DFT results

According to PBEsol, trigonal Sb$_2$AlP$_2$As (space group No. 164) has a resistivity times mean free path, ρλ (along c) of 12.18 10⁻¹⁶ Ω m², a Poisson's ratio (Hill average) of 0.297, a longitudinal speed of sound in a polycrystal of 5.059 km/s, a transverse speed of sound in a polycrystal of 2.718 km/s and an elastic Debye temperature of 330.8 K.

According to r²SCAN, tetragonal ordered Zr$_2$In$_{0.5}$Ga$_{0.5}$ (space group No. 97) has a resistivity times mean free path, ρλ (along c) of 9.918 10⁻¹⁶ Ω m².

At the r²SCAN level, trigonal RhPtNiAl$_3$ (space group No. 156) (-3% biaxial strain in the (0001) plane) shows a resistivity times mean free path, ρλ (along c) of 8.470 10⁻¹⁶ Ω m², an energy relative to the unstrained cell of 29.56 meV/atom and a mean in-plane stress, positive in tension of -12.08 GPa.

At the PBEsol level, hexagonal Pd$_2$Te (space group No. 194) shows a resistivity times mean free path, ρλ (along c) of 8.960 10⁻¹⁶ Ω m².

According to OFR2, hexagonal ZrSe (space group No. 194) has a resistivity times mean free path, ρλ (along c) of 22.88 10⁻¹⁶ Ω m².

At the r²SCAN level, CaMg2Ni2 (space group I4/mmm) shows a resistivity times mean free path, ρλ (along c) of 9.429 10⁻¹⁶ Ω m².

At the PBEsol level, tetragonal ordered Ir$_2$Ge$_{0.5}$Si$_{0.5}$ (space group No. 99) shows a resistivity times mean free path, ρλ (along c) of 12.48 10⁻¹⁶ Ω m².

At the BLYP level, tetragonal CaPtLi$_2$ (space group No. 123) (on the lattice of CaPtAu2) shows a resistivity times mean free path, ρλ (along c) of 12.62 10⁻¹⁶ Ω m².

At the PBEsol level, tetragonal La$_2$NiPd (space group No. 123) shows a resistivity times mean free path, ρλ (along c) of 10.62 10⁻¹⁶ Ω m².

At the r²SCAN level, tetragonal SrAg$_2$GeP (space group No. 107) shows a resistivity times mean free path, ρλ (along c) of 26.28 10⁻¹⁶ Ω m².

According to PBEsol, BaLuPd2P2 (space group P-3m1) (on the lattice of BaLaPd2P2) has a resistivity times mean free path, ρλ (along c) of 1565 10⁻¹⁶ Ω m².

According to PBEsol, tetragonal HfNi$_2$Si$_2$ (space group No. 139) (-2% uniaxial strain along [001]) has a resistivity times mean free path, ρλ (along c) of 7.177 10⁻¹⁶ Ω m², an energy relative to the unstrained cell of 2.643 meV/atom and a uniaxial stress, positive in tension of -3.356 GPa.

According to r²SCAN, NaLaYAg (space group P4mm) has a resistivity times mean free path, ρλ (along c) of 26.91 10⁻¹⁶ Ω m².

According to r²SCAN, tetragonal TiV$_2$CN$_2$ (space group No. 107) has a resistivity times mean free path, ρλ (along c) of 47.61 10⁻¹⁶ Ω m².

At the PBEsol level, Ag5Sn (space group R32) (on the lattice of Pd5Sn) shows a resistivity times mean free path, ρλ (along c) of 15.24 10⁻¹⁶ Ω m².

According to r²SCAN, tetragonal SrZr$_2$Pt$_2$ (space group No. 139) has a resistivity times mean free path, ρλ (along c) of 19.00 10⁻¹⁶ Ω m².

At the PBEsol level, hexagonal Ru$_5$Rh (space group No. 189) shows a resistivity times mean free path, ρλ (along c) of 5.072 10⁻¹⁶ Ω m².

According to r²SCAN, tetragonal CoAuSn$_4$ (space group No. 123) has a resistivity times mean free path, ρλ (along c) of 14.00 10⁻¹⁶ Ω m².

According to r²SCAN, tetragonal Hf$_4$ZnCu (space group No. 123) has a resistivity times mean free path, ρλ (along c) of 31.47 10⁻¹⁶ Ω m².

According to r²SCAN, HfTaNbC3 (space group I4mm) has a resistivity times mean free path, ρλ (along c) of 8.622 10⁻¹⁶ Ω m².

According to r²SCAN, VSiSb (space group P4/nmm) (on the lattice of NbSiSb) has a resistivity times mean free path, ρλ (along c) of 74.20 10⁻¹⁶ Ω m².

At the r²SCAN level, tetragonal Ta$_3$W$_2$ (space group No. 139) shows a resistivity times mean free path, ρλ (along c) of 9.005 10⁻¹⁶ Ω m².

According to PBEsol, tetragonal SrPdZnGa$_2$ (space group No. 119) has a resistivity times mean free path, ρλ (along c) of 12.58 10⁻¹⁶ Ω m².

According to PBEsol, tetragonal SrAuGe$_3$ (space group No. 107) has a resistivity times mean free path, ρλ (along c) of 67.00 10⁻¹⁶ Ω m².

According to r²SCAN, tetragonal Ag$_5$Cu (space group No. 123) has a resistivity times mean free path, ρλ (along c) of 9.362 10⁻¹⁶ Ω m².

At the PBEsol level, rhombohedral Sr$_2$Y (space group No. 166) shows a resistivity times mean free path, ρλ (along c) of 21.95 10⁻¹⁶ Ω m².

According to r²SCAN, hexagonal La$_2$PtCuP$_2$ (space group No. 187) has a resistivity times mean free path, ρλ (along c) of 34.47 10⁻¹⁶ Ω m².

At the PBEsol level, tetragonal SnTe (tin telluride) (space group No. 131) shows a resistivity times mean free path, ρλ (along c) of 9.357 10⁻¹⁶ Ω m².

According to PBEsol, AgCuAl4 (space group P3m1) has a resistivity times mean free path, ρλ (along c) of 9.049 10⁻¹⁶ Ω m², a Poisson's ratio (Hill average) of 0.302, a longitudinal speed of sound in a polycrystal of 5.623 km/s, a transverse speed of sound in a polycrystal of 2.995 km/s and an elastic Debye temperature of 400.7 K.

At the r²SCAN level, trigonal LaAu$_2$ZnSi$_2$ (space group No. 164) shows a resistivity times mean free path, ρλ (along c) of 16.36 10⁻¹⁶ Ω m².

According to r²SCAN, CuNiSb (space group P4/nmm) has a resistivity times mean free path, ρλ (along c) of 9.806 10⁻¹⁶ Ω m².

At the r²SCAN level, hexagonal CuInSn (space group No. 186) shows a resistivity times mean free path, ρλ (along c) of 9.984 10⁻¹⁶ Ω m².